{"compound": "ordered LaNiSb0.5P0.5", "space_group": "P-6m2, hexagonal", "system": "Sb_P⁰ defect, 24-atom supercell", "method": "PBEsol", "density of states within about 0.4 eV of the Fermi energy [states/eV per atom]": 0.603}
{"compound": "FeRhNi2", "space_group": "P4/mmm", "method": "HSE12s", "density of states within about 0.4 eV of the Fermi energy [states/eV per atom]": 0.279, "spin polarization ratio near the Fermi energy [%]": -44.81, "highest spin magnetic moment among all atomic sites [μ_B]": 3.679}
{"compound": "Sn2Ca7GeN2", "space_group": "Cmmm, orthorhombic", "system": "Sn_Ca⁰ defect (site 1 of 4), 24-atom supercell", "method": "PBEsol", "density of states within about 0.4 eV of the Fermi energy [states/eV per atom]": 0.243}
{"compound": "Mg2Ni3Si", "space_group": "R-3m", "system": "neutral Mg-on-Ni antisite, 24-atom cell", "method": "HSE06", "density of states within about 0.4 eV of the Fermi energy [states/eV per atom]": 0.271}
{"compound": "Ga2InTi5", "space_group": "I4/mcm, tetragonal", "system": "In_Ti⁰ defect (14-fold site), 32-atom supercell", "method": "PBEsol", "density of states within about 0.4 eV of the Fermi energy [states/eV per atom]": 1.160}
{"compound": "D022 Pd3V", "method": "PBEsol", "density of states within about 0.4 eV of the Fermi energy [states/eV per atom]": 0.899, "spin polarization ratio near the Fermi energy [%]": 12.70, "highest spin magnetic moment among all atomic sites [μ_B]": 0.289}
{"compound": "WMo3", "space_group": "P2/m", "system": "Mn substituting for W, 1 in 8", "method": "r2SCAN", "density of states within about 0.4 eV of the Fermi energy [states/eV per atom]": 0.562, "spin polarization ratio near the Fermi energy [%]": 6.15, "total magnetization of the cell [μ_B]": 3.291, "highest spin magnetic moment among all atomic sites [μ_B]": 3.482}
{"compound": "Ru4Rh3", "space_group": "P63/m", "system": "neutral Ru vacancy (next to 5 Rh and 7 Ru), 28-atom cell", "method": "r2SCAN", "density of states within about 0.4 eV of the Fermi energy [states/eV per atom]": 1.021}
{"compound": "Ba2Au3AgGa4", "space_group": "P-4m2", "system": "neutral Ba vacancy, 30-atom cell", "method": "HSEsol", "density of states within about 0.4 eV of the Fermi energy [states/eV per atom]": 0.447}
{"compound": "Zr2Ti3NbN6", "space_group": "Pm", "system": "neutral Zr-on-Ti antisite (site 2 of 3), 24-atom cell", "method": "WC", "density of states within about 0.4 eV of the Fermi energy [states/eV per atom]": 0.370}
{"compound": "Nb6CN5", "space_group": "P-6m2, hexagonal", "system": "Sn_Nb defect (site 1 of 3), 1 out of 24", "method": "HSE06", "density of states within about 0.4 eV of the Fermi energy [states/eV per atom]": 0.246}
{"compound": "Pt2Co4TaTi", "space_group": "Pmm2, orthorhombic", "system": "V_Co⁰ defect (site 4 of 4), 32-atom supercell", "method": "r2SCAN+rVV10", "remark": "doubtful", "density of states within about 0.4 eV of the Fermi energy [states/eV per atom]": 0.481, "spin polarization ratio near the Fermi energy [%]": -60.20, "total magnetization of the cell [μ_B]": 9.923, "highest spin magnetic moment among all atomic sites [μ_B]": 1.650}
{"compound": "TaZrC2", "space_group": "P3m1, trigonal", "system": "V_Zr⁰ defect (site 2 of 3), 36-atom supercell", "method": "r2SCAN", "density of states within about 0.4 eV of the Fermi energy [states/eV per atom]": 0.262}
{"compound": "Bi2ScCa", "space_group": "R-3m, rhombohedral", "method": "r2SCAN", "density of states within about 0.4 eV of the Fermi energy [states/eV per atom]": 0.542}
{"compound": "ordered BaMg2In0.5Ga1.5", "space_group": "P-4m2, tetragonal", "system": "Cd_Mg defect (site 2 of 3), 1 out of 16", "method": "MGGAC", "density of states within about 0.4 eV of the Fermi energy [states/eV per atom]": 0.571}
{"compound": "Pd2Fe5Cr", "space_group": "I4/mmm, tetragonal", "method": "r2SCAN", "remark": "doubtful", "density of states within about 0.4 eV of the Fermi energy [states/eV per atom]": 0.801, "spin polarization ratio near the Fermi energy [%]": -52.75, "highest spin magnetic moment among all atomic sites [μ_B]": 3.220}
{"compound": "ZrSeTe", "space_group": "Cm, monoclinic", "system": "Cl_Te defect (site 1 of 4), 1 out of 12", "method": "SG4", "density of states within about 0.4 eV of the Fermi energy [states/eV per atom]": 0.307}
{"compound": "Pt3TiSe8", "space_group": "P-3m1, trigonal", "system": "V_Se⁰ defect (site 2 of 4), 36-atom supercell", "method": "HSE06+D3(BJ)", "remark": "doubtful: the average over energy may be far from the value at the Fermi level itself, and can even change the other way", "density of states within about 0.4 eV of the Fermi energy [states/eV per atom]": 0.198}
{"compound": "BiLa3O", "space_group": "R-3m, rhombohedral", "system": "F_O defect, 1 out of 7", "method": "HSE06", "density of states within about 0.4 eV of the Fermi energy [states/eV per atom]": 0.889}
{"compound": "IrAgCu6", "space_group": "P4/mmm", "system": "neutral Cu vacancy (next to 2 Ag, 8 Cu and 2 Ir), 32-atom cell", "method": "r2SCAN+SOC", "density of states within about 0.4 eV of the Fermi energy [states/eV per atom]": 0.571}
{"compound": "Ni3Mn2Si", "space_group": "P63/mmc, hexagonal", "system": "Cu_Si defect, 1 out of 6", "method": "PBEsol", "density of states within about 0.4 eV of the Fermi energy [states/eV per atom]": 0.715, "spin polarization ratio near the Fermi energy [%]": -24.01, "total magnetization of the cell [μ_B]": 47.9, "highest spin magnetic moment among all atomic sites [μ_B]": 3.514}
{"compound": "TaSn2TiS8", "space_group": "P2/m, monoclinic", "method": "LDA", "density of states within about 0.4 eV of the Fermi energy [states/eV per atom]": 0.263}
{"compound": "Ru2Sr3LiO9", "space_group": "P-3, trigonal", "system": "Ca_Sr defect (site 1 of 2), 1 out of 9", "method": "PBEsol", "density of states within about 0.4 eV of the Fermi energy [states/eV per atom]": 0.565}
{"compound": "AgNiMg2", "space_group": "P4/mmm, tetragonal", "system": "Ag_Ni⁰ defect, 32-atom supercell", "method": "PBEsol", "density of states within about 0.4 eV of the Fermi energy [states/eV per atom]": 0.405}